DFT results

the reaction cyclo[C(CH2CH3)(SiI3)CHCHCHCH]* → (EtCp)* + SiI3* on Si-terminated IrSi(011) (axes b < a < c) by rev-vdW-DF2 -> length of the breaking C-Si bond in the transition state 2.49 angstrom, TS imaginary mode frequency with a frozen slab (absolute value) 115 cm-1, net charge on the adsorbate at the saddle point (Bader partitioning) -0.68 e, E_ZPE(TS) − E_ZPE(IS) -0.05 eV
gas-phase SiH4 activation by PtCl2(CO) through oxidative addition to yield PtH(SiH3)Cl2(CO) by ωB97X-D3(BJ) -> entropy change at 298 K and 1 bar from the separated reactants to the singlet activated complex of step 2 of 2 -142.5 J/(mol K), zero-point correction to the barrier measured from the separated reactants for step 2 of 2 on the singlet pathway 7.5 kJ/mol
fcc-Ir(111)/B/fcc-Ir(111) with an interfacial B areal density of 6.9 nm⁻², sequence given from the bottom, parallel close-packed rows, twinned leads by DFT-r2SCAN (remark: an idealized interface) -> mean net Bader charge on interlayer B 0.39 e, minimum B–Ir separation 2.11 angstrom
clean (0001) surface of ruthenium, H2 adsorbed on a full inhibitor layer of ethanethiol (bound by EtSH → C2H5S* + ½ H2; 6.3 per nm²), surface cell area 1.57 nm² by transition-state theory on rev-vdW-DF2//r²SCAN+rVV10 (remark: r2SCAN+rVV10 missed its lab check on layers' densities and losses) -> log10 of the molecular desorption rate constant in s⁻¹ at 150 °C 11.8, log10 of the molecular desorption rate constant in s⁻¹ at 250 °C 11.7, log10 of the molecular desorption rate constant in s⁻¹ at 350 °C 11.6, log10 of the molecular desorption rate constant in s⁻¹ at 450 °C 11.6
In-Ga-Zn oxide (amorphous, 1:1:4 metal atomic ratio), O atom (bonded to 1 In and 3 Zn; 3.26 Å from the defect) at an O vacancy (charge 0; the missing O was bonded to 1 In, 1 Ga and 1 Zn; nearest metals Ga at 1.4 Å, Zn at 1.5 Å, In at 2.8 Å, Ga at 3.3 Å and Zn at 3.5 Å) by DFT-r2SCAN (remark: such values missed their lab check; a learned potential made the glass) -> ¹⁷O quadrupolar coupling constant C_Q -2.74 MHz, η (EFG) 0.76
isolated system of one neutral titanium atom and one neutral bromine atom, lowest potential curve found, separated-atom asymptote set to zero by scalar-relativistic Hartree-Fock (remark: not checked against measurements) -> interaction energy ΔE_int at 0.6 Å 750.4 eV, interaction energy ΔE_int at 0.7 Å 464.8 eV, interaction energy ΔE_int at 0.8 Å 300.2 eV, interaction energy ΔE_int at 0.9 Å 195.0 eV, interaction energy ΔE_int at 1 Å 125.5 eV, interaction energy ΔE_int at 1.1 Å 83.09 eV
elementary step SiCl3OCH(CH3)2* + * → SiCl2OCH(CH3)2* + Cl* on C54-TiSi2(111) with Si termination by harmonic transition-state theory on RPBE//rev-vdW-DF2 -> common logarithm of the rate constant of the back reaction in s⁻¹ per site, at 300 °C and unit coverages 1.7, log10 of the reactive sticking probability at 300 °C -16.3
Mn solute at the fcc Rh Σ3 (111)[1-10] STGB (coherent twin), substituted for Rh, areal solute concentration 5.33 atoms/nm² by DFT (LDA) -> μ(Mn solute) 2.62 μ_B
nitrogen substituting for oxygen in amorphous InGaZnO4, charge +1, as N bonded to an O, with O bonded to In at 2.08 Å, In at 2.16 Å, and N bonded to Zn at 1.89 Å, In at 2.13 Å, In at 2.22 Å by DFT-r2SCAN (remark: a learned potential made the glass) -> interatomic distance of the O–N bond 1.565 angstrom, highest harmonic LVM wavenumber of the defect in a rigid host 751 cm-1, net charge on that O (Bader partitioning) -0.88 e, net charge on that N (Bader partitioning) -0.93 e
hydrogen interstitial near the heterointerface of an amorphous Al2O3 film on amorphous InGa3Zn2O8, 6.4 Å inside a-InGa3Zn2O8 from interface 1, coordinated by 1 O (q = +1) or 2 Zn (q = -1) by HISS (remark: one site in one model; shallow levels aren't counted) -> only stable charge state within the gap of amorphous InGa3Zn2O8 1 e
titanium tin carbide MAX phase, r2SCAN-relaxed structure by DFT-PBEsol -> mean Fermi velocity vF 5.36 ×10⁵ m/s
Cl-covered Si(110), reaction H2(g) + Cl* → H* + HCl(g) (exchange with a surface group; the two bonds swap partners) at a surface Si atom, 1.25 nm² cell by RPBE//r²SCAN+rVV10 (remark: not checked against measurements; includes the strain of a crowded layer) -> adsorption energy of the reactant before it reacts (negative values mean binding) 0.01 eV, energy change on going from the separated reactants to the separated products -0.16 eV, reaction energy excluding product desorption (separated reactants to adsorbed products) -0.09 eV, desorption energy of the volatile product -0.07 eV
the gas-phase silylation Ir(acac)(cod) + Si2H6 → Ir(SiH3)(cod) + SiH3OC(CH3)(CHC(CH3)(O)), acac: acetylacetonate, cod: 1,5-cyclooctadiene by transition-state theory with Eckart tunneling on PW6B95-D3(BJ)//ωB97X-D3(BJ) (remark: not checked against measurements; a far lower saddle may exist) -> log10 rate constant (cm3 molecule-1 s-1, 100 °C, high-P limit) -23.4, log10 rate constant (cm3 molecule-1 s-1, 200 °C, high-P limit) -20.3, log10 rate constant (cm3 molecule-1 s-1, 300 °C, high-P limit) -19.3, log10 rate constant (cm3 molecule-1 s-1, 400 °C, high-P limit) -18.6
clean (111) surface of copper, tricarbonyl(2,3-dimethylbutadiene)ruthenium adsorbed on a full inhibitor layer of acetic acid (bound by AcOH → C2H3O2* + ½ H2; 6.7 per nm²), less one molecule per cell,, cell footprint 1.48 nm², gas pressure set to 10 Pa by transition-state theory on optB88-vdW//r²SCAN+rVV10 (remark: not checked against measurements; the inhibitors move aside, over an unknown barrier; with estimated vibrations) -> common logarithm of the fraction of sites occupied by the intact molecule at equilibrium at 250 °C, disregarding reactions -7.8
beta-Si3N4 in P63/m, Sb on Si's site, charge 0, spin 1/2, about Cs symmetry, nucleus: Sb with 4 N at 1.99 to 2.03 Å, part of the defect and with the most spin by r²SCAN on HSE06 geometries (remark: this charge is never the stable one) -> e²qQ/h for ¹²¹Sb -109 MHz, site spin magnetisation (Voronoi-cell integration) 0.322 electrons
gaseous CoO, name: cobalt monoxide by B2GP-PLYP-D3(BJ)//ωB97X-D3(BJ) (remark: not checked against measurements; the double hybrid and the other functionals disagree; a ground state's spin is unsure; spin-contaminated) -> negative-ion vertical detachment energy 2.29 eV
rutile-type TiO2–SnO2 superlattice with (110) interfaces, 1 and 3 cation planes in turn, stress-free, space group Pm, the ideal rutile cell's axes a ≤ b, single domain at 0 K and fixed strain by r²SCAN+rVV10 with PBEsol's Born charges and ε∞ (remark: this method missed its lab check; undoped rutile TiO2 comes out much too soft) -> effective dielectric permittivity across the layers for a field swing of ±1 MV/cm 15.7, P(1 MV/cm) − P(0) normal to the layers 1.31 μC/cm2, stored energy density ∫E dP from 0 to 1 MV/cm normal to the layers 0.65 J/cm³
Ni(dmap)2 + H → Ni(CH3N(CH2)CH2CH(CH3)O)(dmap) + H2 abstraction channel in the gas phase, dmap: 1-dimethylamino-2-propoxide by ωB97X-V (remark: spin-contaminated) -> net atomic charge of Ni in the first product by Hirshfeld partitioning 0.27 e
thulium-doped ZrO2 in the polar Pca2_1 phase, Tm on 12.5% of cation sites with compensating V_O on 3.12% of O sites, σ = 0, Zr28Tm4O62 SQS (one configuration), monodomain, direction 1 = longest axis, direction 3 = +P defined from the fluorite structure by DFT (LDA) (remark: not checked against measurements; the polar phase is strongly distorted) -> elastic constant C44 59 GPa, elastic constant C55 69 GPa, elastic constant C66 90 GPa
clean (110) surface of tungsten, reaction [C5H4N]* + Ru(EtCp)2 → EtCp* + [C5H4N]Ru(EtCp)* (Ru(EtCp)2 = bis(ethylcyclopentadienyl)ruthenium) at a full inhibitor layer of pyridine (bound by pyridine → C5H4N* + ½ H2; 4.7 per nm²), less one molecule per cell,, cell footprint 1.48 nm², gas pressure set to 10 Pa by transition-state theory on r²SCAN+rVV10 (remark: not checked against measurements; from a constrained structure, not a true saddle; the final products' energy is unknown; with estimated vibrations) -> log₁₀ of the net reaction rate per surface site (s⁻¹) at 150 °C, side reactions ignored -26.1, log₁₀ of the net reaction rate per surface site (s⁻¹) at 250 °C, side reactions ignored -21.2, log₁₀ of the net reaction rate per surface site (s⁻¹) at 350 °C, side reactions ignored -18.0
Ru substitution for Si at the Σ11 (113)[1-10] symmetric tilt GB in fluorite CoSi2, areal solute density 1/0.94 nm⁻² by RPBE (remark: not checked against measurements; the fracture surfaces are metastable) -> ΔW_sep per solute atom (Rice-Wang), solute at the most stable site of either fracture surface, negative for embrittlement -0.40 eV
non-crystalline HfO2 with 6.7 surface OH groups per square nanometer, reaction O-H* + IMe → O* and (IMe·H)* (IMe = 1,3-dimethylimidazol-2-ylidene), surface cell area 1.19 nm² by optB88-vdW//r²SCAN+rVV10 (remark: not checked against measurements; one patch of a glass that a learned potential made) -> reaction energy with the products still adsorbed and the surface annealed, referenced to the separated reactants -1.63 eV
third transition state in the aqueous cleavage of the Si-H bond of Si(GeH3)(OH)2-H (a cluster model of SiGe) by F⁻, 3 further explicit waters, etchant at 1 mol/L, associative path; at this point: H transfer by ωB97M-V/SMD//B3LYP-D4 -> partial charge on the central Si from IAO population analysis 1.61 e, IAO-derived partial atomic charge on the H being displaced -0.60 e
reaction AlH(N(CH3)2)2* → AlH(N(CH3)2)* + N(CH3)2* on Al/Ni-terminated NiAl(110) by harmonic transition-state theory on RPBE//rev-vdW-DF2 -> decadic logarithm of the forward rate coefficient in s⁻¹ at 200 °C 4.0, decadic logarithm of the forward rate coefficient in s⁻¹ at 300 °C 5.8, decadic logarithm of the forward rate coefficient in s⁻¹ at 400 °C 7.0, common logarithm of the rate constant of the back reaction in s⁻¹ per site, at 300 °C and unit coverages 11.1, log10 of the reactive sticking probability at 300 °C -4.1
Al3N4Y in Cm, As-for-N substitution (AsN), chemically ordered alloy, 2a site, 4 Al neighbors, mean bond length 2.02 Å by G₀W₀@r²SCAN + r²SCAN relaxation energies (remark: a lower state may be missing; a charge may not be stable; the host's gap may be too narrow; not converged with the cell's size; not checked against measurements) -> charge-state transition level (+2/+1) referenced to the VBM 0.92 eV, charge-state transition level (+1/0) referenced to the VBM 0.71 eV
P42/nmc-phase ZrO2 with 6.25% Gd and 6.25% Ga cation substitution, compensated by vacancies on 3.12% of the O sites, fully relaxed Zr28Gd2Ga2O62 supercell, one special quasi-random structure by r²SCAN+rVV10 (remark: this method missed its lab check) -> ΔE relative to the polar Pca2_1 phase -35.1 meV per formula unit
methylated amorphous SiO2 with 2.8 × 10¹⁴ Si-CH3/cm² and 1.4 × 10¹⁴ OH/cm² (SiOCH model), MoO2Cl2 adsorbed on a full inhibitor layer of acetic acid (bound by AcOH + OH* → C2H3O2* + H2O; 0.7 per nm²), surface cell area 1.45 nm² by r²SCAN+rVV10 (remark: not checked against measurements; one patch of a glass that a learned potential made; the slab may have a lower form) -> non-dissociative adsorption energy (negative if bound) -0.57 eV
180° domain wall on the (010) plane of Pca2_1 Hf0.5Zr0.5O2, with the tetragonal pattern reversed and the polar layers in register, which is locally Pbca, cations ordered in planes that alternate along c, at -1% biaxial strain across the polar axis by DFT-PBEsol (remark: not checked against measurements) -> domain wall energy density -41.8 mJ/m², coherent domain-wall motion barrier per step, with O kept in its cation tetrahedron 454.8 mJ/m², polarization change across the domain wall, O staying in its cation tetrahedron 115.0 μC/cm2
F-terminated α-Al2O3(0001) (15.3 F/nm²), ligand transfer F* + GeCl4 → Cl* + GeFCl3, which hands Cl to a top Al atom (originally bonded to 3 O and 3 F), 1.37 nm² supercell by RPBE//r²SCAN+rVV10 (remark: not checked against measurements; a surface atom is also pulled from its site) -> E(adsorbed products) − E(separated reactants) 2.22 eV
pristine (110) facet of Mo, ordered monolayer of the sulfonic acid C12H26O3S (R-SO3H → RSO3* + ½ H2, R = dodecyl), 1-molecule cell, 4.77 molecules/nm² by rev-vdW-DF2 (remark: this kind of calculation missed its lab check) -> coating thickness t (highest atom of the surface before coating to highest atom of the monolayer, H ignored) 15.9 angstrom
bilayer of α-In2Se3 (fourfold side down) on α-In2Se3 (fourfold side up) in AcBbA BaAcB stacking, stacking written from the bottom layer up, anion sites capitalized by rev-vdW-DF2 (remark: not checked against measurements) -> vacuum-aligned VBM (upper-side vacuum) -6.474 eV, conduction band edge Ec relative to the vacuum level on the upper side -6.009 eV
gaseous BCl3(PH3), name: trichloro(phosphine)boron by binary-encounter-Bethe (BEB) theory on Hartree-Fock orbitals with an ωB97M-V threshold (remark: not checked against measurements) -> electron-impact ionization rate constant (Maxwellian EEDF, Te = 2 eV) 2.9e-16 m³/s, electron-impact ionization rate constant (Maxwellian EEDF, Te = 3 eV) 2.8e-15 m³/s, electron-impact ionization rate constant (Maxwellian EEDF, Te = 5 eV) 2e-14 m³/s, electron-impact ionization rate constant (Maxwellian EEDF, Te = 10 eV) 1.1e-13 m³/s